When gaseous ZrCpCl3 (name: trichloro(cyclopentadienyl)zirconium) is calculated with binary-encounter-Bethe (BEB) theory on Hartree-Fock orbitals with an ωB97M-V threshold (remark: not checked against measurements; Hartree-Fock's electronic state may differ from DFT's), the total ionization cross section at an incident electron energy of 10 eV is 0.0506 Å², the total ionization cross section at an incident electron energy of 12 eV is 0.640 Å², the total ionization cross section at an incident electron energy of 15 eV is 2.96 Å², the total ionization cross section at an incident electron energy of 20 eV is 8.15 Å², the total ionization cross section at an incident electron energy of 30 eV is 15.4 Å² and the total ionization cross section at an incident electron energy of 50 eV is 21.3 Å². When gaseous HfCl3(NEt2) (name: trichloro(diethylamido)hafnium) is calculated with binary-encounter-Bethe (BEB) theory on Hartree-Fock orbitals with an ωB97M-V threshold (remark: not checked against measurements; Hartree-Fock's electronic state may differ from DFT's), the total ionization cross section at an incident electron energy of 10 eV is 0.154 Å², the total ionization cross section at an incident electron energy of 12 eV is 0.455 Å², the total ionization cross section at an incident electron energy of 15 eV is 2.41 Å², the total ionization cross section at an incident electron energy of 20 eV is 8.13 Å², the total ionization cross section at an incident electron energy of 30 eV is 16.3 Å² and the total ionization cross section at an incident electron energy of 50 eV is 23.1 Å². We ran binary-encounter-Bethe (BEB) theory on Hartree-Fock orbitals with an ωB97M-V threshold on gaseous WH2Cl (name: chlorodihydridotungsten) (remark: not checked against measurements; Hartree-Fock's electronic state may differ from DFT's) and found that its total ionization cross section at an incident electron energy of 10 eV is 0.116 Å², its total ionization cross section at an incident electron energy of 12 eV is 0.408 Å², its total ionization cross section at an incident electron energy of 15 eV is 1.63 Å², its total ionization cross section at an incident electron energy of 20 eV is 4.07 Å², its total ionization cross section at an incident electron energy of 30 eV is 6.93 Å² and its total ionization cross section at an incident electron energy of 50 eV is 8.89 Å². When gaseous La(SiH3)3 (name: tris(silyl)lanthanum) is calculated with binary-encounter-Bethe (BEB) theory on Hartree-Fock orbitals with an ωB97M-V threshold (remark: not checked against measurements; Hartree-Fock's electronic state may differ from DFT's), the total ionization cross section at an incident electron energy of 10 eV is 1.17 Å², the total ionization cross section at an incident electron energy of 12 eV is 2.85 Å², the total ionization cross section at an incident electron energy of 15 eV is 6.38 Å², the total ionization cross section at an incident electron energy of 20 eV is 11.4 Å², the total ionization cross section at an incident electron energy of 30 eV is 17.2 Å² and the total ionization cross section at an incident electron energy of 50 eV is 20.3 Å². When gaseous B(OEt) (name: ethoxoboron) is calculated with binary-encounter-Bethe (BEB) theory on Hartree-Fock orbitals with an ωB97M-V threshold (remark: not checked against measurements), the total ionization cross section at an incident electron energy of 10 eV is 0.159 Å², the total ionization cross section at an incident electron energy of 12 eV is 0.540 Å², the total ionization cross section at an incident electron energy of 15 eV is 1.14 Å², the total ionization cross section at an incident electron energy of 20 eV is 2.69 Å², the total ionization cross section at an incident electron energy of 30 eV is 5.32 Å² and the total ionization cross section at an incident electron energy of 50 eV is 7.65 Å². We ran binary-encounter-Bethe (BEB) theory on Hartree-Fock orbitals with an ωB97M-V threshold on gaseous GeH2(CO) (name: carbonyldihydridogermanium) (remark: not checked against measurements) and found that its total ionization cross section at an incident electron energy of 10 eV is 0.256 Å², its total ionization cross section at an incident electron energy of 12 eV is 0.794 Å², its total ionization cross section at an incident electron energy of 15 eV is 1.81 Å², its total ionization cross section at an incident electron energy of 20 eV is 3.33 Å², its total ionization cross section at an incident electron energy of 30 eV is 5.45 Å² and its total ionization cross section at an incident electron energy of 50 eV is 6.90 Å². When gaseous CaI2 (name: calcium diiodide) is calculated with binary-encounter-Bethe (BEB) theory on Hartree-Fock orbitals with an ωB97M-V threshold (remark: not checked against measurements), the total ionization cross section at an incident electron energy of 10 eV is 0.399 Å², the total ionization cross section at an incident electron energy of 12 eV is 2.78 Å², the total ionization cross section at an incident electron energy of 15 eV is 6.20 Å², the total ionization cross section at an incident electron energy of 20 eV is 10.0 Å², the total ionization cross section at an incident electron energy of 30 eV is 13.7 Å² and the total ionization cross section at an incident electron energy of 50 eV is 15.1 Å². We ran binary-encounter-Bethe (BEB) theory on Hartree-Fock orbitals with an ωB97M-V threshold on gaseous AlHI2 (name: hydridodiiodoaluminium) (remark: not checked against measurements) and found that its total ionization cross section at an incident electron energy of 10 eV is 0.0609 Å², its total ionization cross section at an incident electron energy of 12 eV is 1.20 Å², its total ionization cross section at an incident electron energy of 15 eV is 3.95 Å², its total ionization cross section at an incident electron energy of 20 eV is 7.69 Å², its total ionization cross section at an incident electron energy of 30 eV is 11.6 Å² and its total ionization cross section at an incident electron energy of 50 eV is 13.7 Å². We ran binary-encounter-Bethe (BEB) theory on Hartree-Fock orbitals with an ωB97M-V threshold on gaseous WSCl3 (name: trichlorosulfidotungsten) (remark: not checked against measurements; Hartree-Fock's electronic state may differ from DFT's) and found that its total ionization cross section at an incident electron energy of 10 eV is 0.184 Å², its total ionization cross section at an incident electron energy of 12 eV is 0.459 Å², its total ionization cross section at an incident electron energy of 15 eV is 1.94 Å², its total ionization cross section at an incident electron energy of 20 eV is 6.05 Å², its total ionization cross section at an incident electron energy of 30 eV is 11.3 Å² and its total ionization cross section at an incident electron energy of 50 eV is 15.5 Å². When gaseous ZrCp(NH2)3 (name: triamido(cyclopentadienyl)zirconium) is calculated with binary-encounter-Bethe (BEB) theory on Hartree-Fock orbitals with an ωB97M-V threshold (remark: not checked against measurements; Hartree-Fock's electronic state may differ from DFT's), the total ionization cross section at an incident electron energy of 10 eV is 0.419 Å², the total ionization cross section at an incident electron energy of 12 eV is 1.78 Å², the total ionization cross section at an incident electron energy of 15 eV is 4.01 Å², the total ionization cross section at an incident electron energy of 20 eV is 8.72 Å², the total ionization cross section at an incident electron energy of 30 eV is 15.6 Å² and the total ionization cross section at an incident electron energy of 50 eV is 21.3 Å². We ran binary-encounter-Bethe (BEB) theory on Hartree-Fock orbitals with an ωB97M-V threshold on gaseous SiHFBr (name: bromofluorosilyl radical) (remark: not checked against measurements) and found that its total ionization cross section at an incident electron energy of 10 eV is 0.118 Å², its total ionization cross section at an incident electron energy of 12 eV is 0.356 Å², its total ionization cross section at an incident electron energy of 15 eV is 1.38 Å², its total ionization cross section at an incident electron energy of 20 eV is 3.13 Å², its total ionization cross section at an incident electron energy of 30 eV is 5.63 Å² and its total ionization cross section at an incident electron energy of 50 eV is 7.53 Å². When gaseous AlMe3(C2H4) (name: (ethylene)trimethylaluminium) is calculated with binary-encounter-Bethe (BEB) theory on Hartree-Fock orbitals with an ωB97M-V threshold (remark: not checked against measurements), the total ionization cross section at an incident electron energy of 10 eV is 0.226 Å², the total ionization cross section at an incident electron energy of 12 eV is 1.02 Å², the total ionization cross section at an incident electron energy of 15 eV is 2.72 Å², the total ionization cross section at an incident electron energy of 20 eV is 6.91 Å², the total ionization cross section at an incident electron energy of 30 eV is 12.6 Å² and the total ionization cross section at an incident electron energy of 50 eV is 17.0 Å². We ran binary-encounter-Bethe (BEB) theory on Hartree-Fock orbitals with an ωB97M-V threshold on gaseous InH2(OEt) (name: ethoxodihydridoindium) (remark: not checked against measurements) and found that its total ionization cross section at an incident electron energy of 10 eV is 0.121 Å², its total ionization cross section at an incident electron energy of 12 eV is 0.630 Å², its total ionization cross section at an incident electron energy of 15 eV is 1.79 Å², its total ionization cross section at an incident electron energy of 20 eV is 4.32 Å², its total ionization cross section at an incident electron energy of 30 eV is 7.92 Å² and its total ionization cross section at an incident electron energy of 50 eV is 11.2 Å². We ran binary-encounter-Bethe (BEB) theory on Hartree-Fock orbitals with an ωB97M-V threshold on gaseous SnH2(OH) (name: dihydrido(hydroxo)tin) (remark: not checked against measurements) and found that its total ionization cross section at an incident electron energy of 10 eV is 0.244 Å², its total ionization cross section at an incident electron energy of 12 eV is 0.539 Å², its total ionization cross section at an incident electron energy of 15 eV is 1.35 Å², its total ionization cross section at an incident electron energy of 20 eV is 2.83 Å², its total ionization cross section at an incident electron energy of 30 eV is 4.84 Å² and its total ionization cross section at an incident electron energy of 50 eV is 6.24 Å². We ran binary-encounter-Bethe (BEB) theory on Hartree-Fock orbitals with an ωB97M-V threshold on gaseous SnMe3Ph (name: trimethyl(phenyl)tin) (remark: not checked against measurements) and found that its total ionization cross section at an incident electron energy of 10 eV is 0.403 Å², its total ionization cross section at an incident electron energy of 12 eV is 1.62 Å², its total ionization cross section at an incident electron energy of 15 eV is 3.97 Å², its total ionization cross section at an incident electron energy of 20 eV is 9.62 Å², its total ionization cross section at an incident electron energy of 30 eV is 17.6 Å² and its total ionization cross section at an incident electron energy of 50 eV is 24.1 Å². We ran binary-encounter-Bethe (BEB) theory on Hartree-Fock orbitals with an ωB97M-V threshold on gaseous Rh(CO)(PF3) (name: carbonyl(trifluorophosphine)rhodium) (remark: not checked against measurements; its ionization threshold is unsure; Hartree-Fock's electronic state may differ from DFT's) and found that its total ionization cross section at an incident electron energy of 10 eV is 0.174 Å², its total ionization cross section at an incident electron energy of 12 eV is 0.701 Å², its total ionization cross section at an incident electron energy of 15 eV is 1.74 Å², its total ionization cross section at an incident electron energy of 20 eV is 3.57 Å², its total ionization cross section at an incident electron energy of 30 eV is 7.40 Å² and its total ionization cross section at an incident electron energy of 50 eV is 11.3 Å². When gaseous CoO (name: cobalt monoxide) is calculated with binary-encounter-Bethe (BEB) theory on Hartree-Fock orbitals with an ωB97M-V threshold (remark: not checked against measurements; Hartree-Fock's electronic state may differ from DFT's), the total ionization cross section at an incident electron energy of 10 eV is 0.181 Å², the total ionization cross section at an incident electron energy of 12 eV is 0.450 Å², the total ionization cross section at an incident electron energy of 15 eV is 0.984 Å², the total ionization cross section at an incident electron energy of 20 eV is 1.86 Å², the total ionization cross section at an incident electron energy of 30 eV is 3.09 Å² and the total ionization cross section at an incident electron energy of 50 eV is 4.15 Å². We ran binary-encounter-Bethe (BEB) theory on Hartree-Fock orbitals with an ωB97M-V threshold on gaseous VCl3(NMe2) (name: trichloro(dimethylamido)vanadium) (remark: not checked against measurements; its ionization threshold is unsure; Hartree-Fock's electronic state may differ from DFT's) and found that its total ionization cross section at an incident electron energy of 10 eV is 0.173 Å², its total ionization cross section at an incident electron energy of 12 eV is 0.552 Å², its total ionization cross section at an incident electron energy of 15 eV is 2.65 Å², its total ionization cross section at an incident electron energy of 20 eV is 6.86 Å², its total ionization cross section at an incident electron energy of 30 eV is 13.0 Å² and its total ionization cross section at an incident electron energy of 50 eV is 18.1 Å². When gaseous CHF2CHF (name: 1,2,2-trifluoroethyl radical) is calculated with binary-encounter-Bethe (BEB) theory on Hartree-Fock orbitals with an ωB97M-V threshold (remark: not checked against measurements), the total ionization cross section at an incident electron energy of 10 eV is 0.00821 Å², the total ionization cross section at an incident electron energy of 12 eV is 0.111 Å², the total ionization cross section at an incident electron energy of 15 eV is 0.263 Å², the total ionization cross section at an incident electron energy of 20 eV is 0.820 Å², the total ionization cross section at an incident electron energy of 30 eV is 2.73 Å² and the total ionization cross section at an incident electron energy of 50 eV is 5.05 Å². We ran binary-encounter-Bethe (BEB) theory on Hartree-Fock orbitals with an ωB97M-V threshold on gaseous SnI3 (name: tin triiodide) (remark: not checked against measurements) and found that its total ionization cross section at an incident electron energy of 10 eV is 0.279 Å², its total ionization cross section at an incident electron energy of 12 eV is 2.05 Å², its total ionization cross section at an incident electron energy of 15 eV is 6.05 Å², its total ionization cross section at an incident electron energy of 20 eV is 11.2 Å², its total ionization cross section at an incident electron energy of 30 eV is 16.5 Å² and its total ionization cross section at an incident electron energy of 50 eV is 19.3 Å². When gaseous SbH2(SMe) (name: dihydrido(methanethiolato)antimony) is calculated with binary-encounter-Bethe (BEB) theory on Hartree-Fock orbitals with an ωB97M-V threshold (remark: not checked against measurements), the total ionization cross section at an incident electron energy of 10 eV is 0.312 Å², the total ionization cross section at an incident electron energy of 12 eV is 1.32 Å², the total ionization cross section at an incident electron energy of 15 eV is 3.17 Å², the total ionization cross section at an incident electron energy of 20 eV is 6.13 Å², the total ionization cross section at an incident electron energy of 30 eV is 9.85 Å² and the total ionization cross section at an incident electron energy of 50 eV is 12.2 Å². We ran binary-encounter-Bethe (BEB) theory on Hartree-Fock orbitals with an ωB97M-V threshold on gaseous MnMe(CO)3 (name: tricarbonyl(methyl)manganese) (remark: not checked against measurements; Hartree-Fock's electronic state may differ from DFT's; a ground state's spin is unsure) and found that its total ionization cross section at an incident electron energy of 10 eV is 0.257 Å², its total ionization cross section at an incident electron energy of 12 eV is 0.632 Å², its total ionization cross section at an incident electron energy of 15 eV is 1.45 Å², its total ionization cross section at an incident electron energy of 20 eV is 3.50 Å², its total ionization cross section at an incident electron energy of 30 eV is 7.78 Å² and its total ionization cross section at an incident electron energy of 50 eV is 12.0 Å². We ran binary-encounter-Bethe (BEB) theory on Hartree-Fock orbitals with an ωB97M-V threshold on gaseous Rh(PF3)4 (name: tetrakis(trifluorophosphine)rhodium) (remark: not checked against measurements; Hartree-Fock's electronic state may differ from DFT's) and found that its total ionization cross section at an incident electron energy of 10 eV is 0.156 Å², its total ionization cross section at an incident electron energy of 12 eV is 0.473 Å², its total ionization cross section at an incident electron energy of 15 eV is 1.33 Å², its total ionization cross section at an incident electron energy of 20 eV is 3.35 Å², its total ionization cross section at an incident electron energy of 30 eV is 10.1 Å² and its total ionization cross section at an incident electron energy of 50 eV is 18.2 Å². We ran binary-encounter-Bethe (BEB) theory on Hartree-Fock orbitals with an ωB97M-V threshold on gaseous TaF2 (name: tantalum difluoride) (remark: not checked against measurements; Hartree-Fock's electronic state may differ from DFT's; a ground state's spin is unsure) and found that its total ionization cross section at an incident electron energy of 10 eV is 0.263 Å², its total ionization cross section at an incident electron energy of 12 eV is 0.784 Å², its total ionization cross section at an incident electron energy of 15 eV is 1.45 Å², its total ionization cross section at an incident electron energy of 20 eV is 2.54 Å², its total ionization cross section at an incident electron energy of 30 eV is 4.38 Å² and its total ionization cross section at an incident electron energy of 50 eV is 5.91 Å².